Simulation summary

Formula	Symmetry	System	Method	Remark	Result
Hg2H	P-3m1, #164	-	GGA-PBEsol	-	formation energy 0.4 eV per atom
Ta2NbCrN4	P3m1, #156	ε_biax = +2.4% in the (0001) plane	GGA-PBE	doubtful	strain normal to the (0001) plane -2.563 %